formula & case & theory & remark & result \\
\hline
Ru(10-10) with 1.1 F per nm² on its terrace & etch step *RuO + *F → RuOF(g) (the Ru is an adatom, and takes F from the terrace), 0.92 nm² cell & r2SCAN+rVV10 & not checked against measurements; r2SCAN+rVV10's magnetism here may be an artefact; the product is barely a minimum & E$_{TS}$ − E$_{products}$(ads) 0.00 eV \\
H-terminated Si(110) (one H per surface Si atom) & etch step (*Si)SiH3 + *Si-H → *Si-*Si + SiH4(g) (SiH4 leaving, with a neighbour's H; once the site has reacted with 2 H2), lateral cell size: 1.25 nm² & HSE06-D3(BJ)//r2SCAN+rVV10 with a ωB97M-V cluster correction & r2SCAN+rVV10 missed its lab check on barriers; a higher saddle may lie on the way; may include the relief of strain in an etched pit; the saddle covers only part of the step & transition-state energy relative to the adsorbed products 1.65 eV \\
beta-Si$_{3}$N$_{4}$ (0001) surface bearing 6.0 NH$_{2}$ and 6.0 NH per nm² & etch step (*N)SiF3 + HF(g) → *NH + SiF4(g) (HF breaking the last Si-N back bond; once the site has reacted with 2 HF; the site also has a dative bond), in-plane supercell area: 1.50 nm2 & r2SCAN+rVV10 & this method missed its lab check on barriers; a higher saddle may lie on the way; other bonds change too; the by-product is still bonded; the reference surface relaxed to a lower form; the saddle covers only a later part of the step; the saddle covers only part of the step & E$_{TS}$ − E$_{products}$(ads) 1.52 eV \\
α-cristobalite SiO$_{2}$(101) with single silanols (one OH per surface Si) at 4.9 per nm² & reaction O-GaMe2* + O3 → O-GaMe(OOOMe)* (oxidant's insertion; following O-H* + GaMe3 → O-GaMe2* + CH4; the grafted Ga is bonded to one O and one OH of the surface), 1.63 nm² simulation cell & HSE06-D3(BJ)//r2SCAN+rVV10 & not checked against measurements; a higher saddle may lie on the way; a lower path may exist; one determinant describes ozone poorly; the saddle covers only a later part of the step; the saddle covers only part of the step; the saddle may be that of another motion & reverse activation barrier E$_{a}$(rev) 2.56 eV \\
hydroxylated m-ZrO$_{2}$($\bar{1}$11) (2.3 terminal OH, 2.3 bridging OH and 2.3 H$_{2}$O nm⁻²) & reaction O-H* + Si2Cl6 → O-Si(SiCl3)Cl2* + HCl (first ligand exchange; SiCl3 = trichlorosilyl), computational cell spanning 1.33 nm^2 & r2SCAN+rVV10 & this method missed its lab check on barriers; a higher saddle may lie on the way; other bonds change too; the saddle covers only a later part of the step; the saddle covers only part of the step & transition-state energy relative to the adsorbed products 0.04 eV \\
near-interface Si dangling bond with three Si back-bonds at HfO$_{2}$/Si(001) & 0.7 Å into the Si from interface 2, the lower (001) face of Si against HfO2, total charge 0, reaction: Si• + H2O → Si-OH + H & HISS & one path at one site in one model; the bonds that change differ from those named; the released atom ends up bonded, not free; only one step of a longer route, starting from an intermediate; not checked against measurements & backward barrier 1.89 eV \\
a Si dangling bond (backed by three O) near the interface of SiO2 on Si(001) (model 4) & 3.3 Å into the amorphous SiO2 from interface 1, total charge 0, reaction: Si• + H2O → Si-OH + H & r2SCAN+rVV10 & one path at one site in one model; the bonds that change differ from those named; a higher saddle may be missing; only one step of a longer route, starting from an intermediate; not checked against measurements & backward barrier 0.59 eV \\
a Si dangling bond (backed by two Si and one O) near the interface of HfSiO4 on Si(001) & 0.6 Å into the Si from interface 2, the lower (001) face of Si against HfSiO4, total charge 0, reaction: Si• + H2S → Si-SH + H & RPBE & one path at one site in one model; the bonds that change differ from those named; the released atom ends up bonded, not free; not checked against measurements & backward barrier 0.68 eV \\
AlN(10$\bar{1}$0) with all outermost Al and N atoms singly capped by F and H respectively & etch step *Al + *NH2 + HCl(g) → *Al-Cl + NH3(g) (HCl turning NH2 into NH3; once the site has reacted with 1 HCl), lateral cell size: 0.93 nm² & rev-vdW-DF2//r2SCAN+rVV10 & not checked against measurements; a higher saddle may lie on the way; includes the relief of any strain from the step before; the saddle covers only a later part of the step; the saddle covers only part of the step & reverse energy barrier ΔE‡ relative to an intermediate 3.19 eV \\
bare (110) facet of InAs & etch step *InF + F2(g) → *InF-F + F (on 1 As), where F is shared with In (F2 splitting its F-F bond; once the site has reacted with 1 F2), in-plane supercell area: 1.57 nm2 & RPBE//r2SCAN+rVV10 & not checked against measurements; a barrierless path may exist; a higher saddle may lie on the way; a lower path may exist; the saddle covers only a later part of the step; the saddle covers only part of the step & barrier height for the reverse reaction 0.01 eV \\
a Ga dangling bond (backed by two Sb and one O) near the interface of Al2O3 on Ga-terminated GaSb(001) & 0.2 Å into the GaSb from interface 1, the upper cation-terminated (001) face of GaSb against Al2O3, total charge +1, reaction: Ga-H + H on an anion → bare Ga + H2 & HSE06 hybrid DFT & one path at one site in one model; not checked against measurements & backward barrier 0.22 eV \\
(100) HfF$_{4}$ surface & ligand transfer F* + SiCl4 → Cl* + SiFCl3, which hands Cl to a top Hf atom (originally bonded to 6 F; already with 2 Cl in place of as many F), in-plane supercell area: 1.52 nm2 & r2SCAN+rVV10 & this method missed its lab check on barriers; other bonds change too & E$_{TS}$ − E$_{products}$(ads) 1.45 eV \\
clean GaN(11-20) & reaction Mg(C5H5)2(g) → MgC5H5* + C5H5* (dissociative adsorption; MgC5H5 goes to the Ga atom and C5H5 to the N atom) at two top atoms that face each other across a trough (bare Ga and bare N), 1.14 nm² cell & r2SCAN+rVV10 & this method missed its lab check on barriers; a higher saddle may lie on the way; a lower path may exist; crowded by its periodic images; one fragment hasn't reached its own site; the saddle covers only a later part of the step; the saddle covers only part of the step & reverse activation barrier E$_{a}$(rev) 1.59 eV \\
bare (100) facet of MgO & ligand transfer O* + PF5 → O-PF4* + F*, which hands F to a top Mg atom (originally bonded to 5 O), in-plane supercell area: 1.41 nm2 & HSE06-D3(BJ)//r2SCAN+rVV10 & not checked against measurements; a higher saddle may lie on the way; a lower path may exist; includes a rearrangement of the surface; the saddle covers only part of the step; the saddle may be that of another motion & barrier height for the reverse reaction 0.24 eV \\
interfacial Si dangling bond with two Si and one Ge neighbours at SiO$_{2}$ on Si$_{0.5}$Ge$_{0.5}$(001) coherently strained to Si & 0.8 Å into the Si0.5Ge0.5 from interface 2, total charge +1, reaction: Si-H + H in a bond of the channel → bare Si + H2 & r2SCAN meta-GGA & one path at one site in one model; the same calculation in HSE06 missed its lab check & backward barrier 0.42 eV \\
a regular Si-N bond near the interface of Si3N4 on the polar faces of Al0.25Ga0.75N & 1.1 Å into the amorphous Si3N4 from interface 2, the N face, (000-1), of Al0.25Ga0.75N against Si3N4, total charge 0, reaction: Si-N + H2O → Si-OH + H-N & HSE06 hybrid DFT & one path at one site in one model; the bonds that change differ from those named; an end point may not be fully relaxed; may include a change elsewhere in the stack; more than one step, with one saddle converged; the path dips below its end; not checked against measurements & backward barrier 2.05 eV \\
O vacancy in the interfacial region of orthorhombic HfO$_{2}$(100) on amorphous SiO$_{2}$ & 5.0 Å into the amorphous SiO2 from interface 1, total charge 0, reaction: Si-Si + H2O → Si-OH + H-Si & HISS & one path at one site in one model; may include a change elsewhere in the stack; the products have a lower arrangement; not checked against measurements & backward barrier 2.66 eV \\
a Ge dangling bond (backed by two Si and one Ge) near the interface of SiO2 on relaxed Si0.25Ge0.75(001) & 0.9 Å into the Si0.25Ge0.75 from interface 1, total charge 0, reaction: Ge-H + H2O → Ge-OH + H2 & r2SCAN+rVV10 & one path at one site in one model; an end point may not be fully relaxed; the products have a lower arrangement; not checked against measurements & backward barrier 0.95 eV \\
a-Ta$_{2}$O$_{5}$ surface with OH coverage of 4.7 nm⁻² & etch step *Ta + *OH + HBr(g) → *Ta-Br + H2O(g) (HBr turning OH into H2O), site Ta initially bonded to O at 1.86, 1.90, 1.93, 1.97, 2.16 and 2.17 Å, 1.27 nm² cell & RPBE//r2SCAN+rVV10 & not checked against measurements; a barrierless path may exist; a higher saddle may lie on the way; one patch of a glass that a learned potential made; the saddle covers only a later part of the step; the saddle covers only part of the step; the surface is metastable, as it has a lower form & transition-state energy relative to the adsorbed products 0.06 eV \\
H-covered Ge(001)-2×1 & reaction Ge2H6(g) + H* → GeH3* + GeH4(g) (exchange with a surface group; the molecule's Ge atom gives one of its own H atoms to the leaving group, and takes the surface's) at a surface Sn atom next to Ge, 2.56 nm² cell & rev-vdW-DF2//r2SCAN+rVV10 & not checked against measurements; a lower path may exist; the path's product lies well above the lowest & barrier for the back reaction of the adsorbed products 0.73 eV \\
hydroxylated α-Al$_{2}$O$_{3}$(0001) with 15.3 bridging OH/nm² & reaction O-AlMe2* + O3 → O-AlMe(OOOMe)* (oxidant's insertion; following O-H* + AlMe3 → O-AlMe2* + CH4; the grafted Al is bonded to one O and one OH of the surface), 1.37 nm² simulation cell & rev-vdW-DF2//r2SCAN+rVV10 & not checked against measurements; a barrierless path may exist; a lower path may exist; a spin crossing wasn't calculated; its electronic state is in doubt; one determinant describes ozone poorly & reverse reaction barrier, largest minimum-to-saddle-point rise 2.31 eV \\
monoclinic HfO$_{2}$(001) with a bridging hydroxyl coverage of 7.6 OH/nm² & reaction O-H* + HfCl4 → O-HfCl3* + HCl (first ligand exchange), 1.06 nm² simulation cell & RPBE//r2SCAN+rVV10 & r2SCAN+rVV10 missed its lab check on barriers; a higher saddle may lie on the way; a lower path may exist; the saddle covers only a later part of the step; the saddle covers only part of the step & barrier for the back reaction of the adsorbed products 0.74 eV \\
Si0.5Ge0.5(100)-(2×1), with one F on each dimer atom & etch step (*Si)SiF3 + *Ge-F → *Si-*Ge + SiF4(g), where the two that stay were already bonded before the step (SiF4 leaving, with a neighbour's F; once the site has reacted with 2 F2), at the Si that starts bonded to F at 1.56, F at 1.58, F at 1.60 and Si at 2.33 Å, whose 2.33 Å bond breaks, 1.22 nm² cell & HSE06-D3(BJ)//r2SCAN+rVV10 with a ωB97M-V cluster correction & r2SCAN+rVV10 missed its lab check on barriers; may include the relief of strain in an etched pit; one random arrangement of the alloy & transition-state energy relative to the adsorbed products 0.95 eV \\
clean W(110) & reaction Cu(acac)2 → Cu(acac)* + acac* (dissociative adsorption), 1.13 nm² simulation cell & r2SCAN+rVV10 & this method missed its lab check on barriers; a higher saddle may lie on the way; a lower path may exist; crowded by its periodic images; other bonds change too; the saddle covers only a later part of the step; the saddle covers only part of the step & reverse activation barrier E$_{a}$(rev) 1.37 eV \\
hydroxylated bixbyite Y2O3(111), with 3.1 bridging OH per nm² & etch step *Y + *OH + HF(g) + HF(g) → *Y-F + HF(g) + H2O(g) (HF turning OH into H2O, with a second HF as the proton's relay), in-plane supercell area: 1.94 nm2 & RPBE//r2SCAN+rVV10 & not checked against measurements; a barrierless path may exist; a higher saddle may lie on the way; the product is barely a minimum; the saddle covers only a later part of the step; the saddle covers only part of the step; the saddle may be that of another motion & E$_{TS}$ − E$_{products}$(ads) 0.03 eV \\
clean InN(0001)-(2×2) surface with In adatoms & reaction NH3(g) → NH2* + H* (dissociative adsorption; NH2 goes to the In rest atom and H to the In adatom) at an adatom and the nearest rest atom (bare In and bare In), 1.30 nm² simulation cell & HSE06-D3(BJ)//r2SCAN+rVV10 & r2SCAN+rVV10 missed its lab check on barriers; its electronic state is in doubt; the path was followed in a higher electronic state & reverse activation barrier E$_{a}$(rev) 1.65 eV \\
hydroxylated wurtzite ZnO(0001), with 5.6 bridging OH per nm² & reaction O-H* + SnBr4 → O-SnBr3* + HBr (first ligand exchange), 1.08 nm² cell & rev-vdW-DF2//r2SCAN+rVV10 & r2SCAN+rVV10 missed its lab check on barriers; a higher saddle may lie on the way; the polar slab has an unscreened field; the saddle covers only a later part of the step; the saddle covers only part of the step; the saddle may be that of another motion & barrier for the back reaction of the adsorbed products 0.04 eV \\
a Si dangling bond (backed by two Si and one Ge) near the interface of SiO2 on Si0.75Ge0.25(110) strained to Si & 0.8 Å into the Si0.75Ge0.25 from interface 2, total charge +1, reaction: Si-H + H on an anion → bare Si + H2 & r2SCAN meta-GGA & one path at one site in one model; the H2 is bound to the site; the same calculation in HSE06 missed its lab check & backward barrier 0.17 eV \\
near-interface Ge dangling bond with three Ge back-bonds at Al$_{2}$O$_{3}$/Ge(001) & 0.7 Å into the Ge from interface 1, the upper (001) face of Ge against Al2O3, total charge 0, reaction: among the atoms of Ge• + HCl, a step that breaks Ge-Ge, O-H and O-Al and forms Ge-H and Ge-Cl & HISS & one path at one site in one model; a more direct path may be much lower; not checked against measurements & backward barrier 0.64 eV \\
C dangling bond back-bonded to three Si atoms near the Al$_{2}$O$_{3}$/4H-SiC(0001) interface & 0.9 Å into the 4H-SiC from interface 2, the C face, (000-1), of 4H-SiC against Al2O3, total charge +1, reaction: C-H → bare C + H in a nearby bond & HSE06 hybrid DFT & one path at one site in one model; the bonds that change differ from those named; this method missed its lab check & backward barrier 2.60 eV \\